Ge/Si0.25Ge0.75 heterojunction (substrate: Ge(001)) by HSE06 with spin–orbit coupling => conduction band offset Ec(Si0.25Ge0.75) − Ec(Ge) -0.0783 eV, valence band offset Ev(Ge) − Ev(Si0.25Ge0.75) 0.150 eV, calculated bandgap of Ge 0.716 eV, calculated bandgap of Si0.25Ge0.75 0.788 eV
β-Al1.5In0.5O3/β-Al0.5Ga1.5O3 heterojunction (substrate: β-Al1.5In0.5O3(−201)) by a dielectric-dependent hybrid with spin–orbit coupling => conduction band offset Ec(β-Al0.5Ga1.5O3) − Ec(β-Al1.5In0.5O3) -0.667 eV, calculated bandgap of β-Al1.5In0.5O3 6.11 eV, calculated bandgap of β-Al0.5Ga1.5O3 5.36 eV
LaSi2 deposited on GaP(001) by DFT (r2SCAN) => interfacial energy σ 0.153 J m-2
PdIn on InGaP2(001) by DFT (r2SCAN) => interfacial energy σ 0.757 J m-2
1L-Bi2Te3/1L-GaSe by r²SCAN+rVV10 with HSE06 band edges (remark: this method failed a lab check: barrier for holes) => valence band offset Ev(GaSe) − Ev(Bi2Te3) -0.729 eV
TiN(001) on Li3PO4(110) (lithiophosphate structure) by r²SCAN+rVV10 with HSE06 band edges => electron Schottky barrier 2.96 eV
Pm-3m BaZrO3(110) on R-3 Ba2BiSbO6(11-20) by r²SCAN+rVV10 with HSE06 band edges => valence band offset Ev(BaZrO3) − Ev(Ba2BiSbO6) -1.57 eV, conduction band offset Ec(BaZrO3) − Ec(Ba2BiSbO6) 0.408 eV
P4/nmm BaHfN2(001) on F-43m InSb(100) by r²SCAN+rVV10 => interfacial work of separation 1.09 J m-2, shortest distance across the interface 2.09 Å, interfacial dipole shift -2.82 eV
PtTe2 on GaSe by r²SCAN+rVV10 with HSE06 band edges => conduction band offset Ec(PtTe2) − Ec(GaSe) -0.548 eV
1L-Bi2Te3/1L-MgAl2Se4 by HSE06 with r²SCAN's spin-orbit shift => calculated bandgap of MgAl2Se4 2.10 eV
Fm-3m Au(111) on P312 SrGeTeO6(0001) by r²SCAN+rVV10 => shortest distance across the interface 3.24 Å, interfacial dipole shift 0.970 eV
LiNi4Cd8 in I4/mmm by DFT (r2SCAN) => calculated band-gap energy 0.00 eV
P6/mmm SrPd5(0001) on P63/mmc SrIn2P2(0001) by r²SCAN+rVV10 with HSE06 band edges (remark: this method failed a lab check: a barrier's change between two metals on one substrate) => electron Schottky barrier 0.855 eV, hole Schottky barrier 0.147 eV
Hf3AlC in #63 by DFT (r2SCAN) => net magnetic moment μ 0.00 μB per atom
cubic RuAl(100) grown on tetragonal Cu2HgGeS4(110) by r²SCAN+rVV10 => shortest distance across the interface 2.21 Å, interfacial dipole shift -0.905 eV
cubic LaTe(100) grown on rhombohedral CdCl2(0001) by r²SCAN+rVV10 (remark: this method failed a lab check: work of separation) => interfacial work of separation 0.343 J m-2